{"formula": "an adatom of Si on free-standing monolayer 2H-MoS2", "xc": "HSE", "remark": "such sites, shapes and spins missed their lab check", "height of the Si atom above the sheet's outer atomic plane (charge +1) [Å]": 1.67, "Bader charge of the Si atom (charge +1) [e]": 0.95, "net spin moment (charge 0) [μB]": 2, "distance from the Si atom to its nearest neighbour, S (charge 0) [Å]": 2.17, "height of the Si atom above the sheet's outer atomic plane (charge 0) [Å]": 2.18, "Bader charge of the Si atom (charge 0) [e]": 0.55}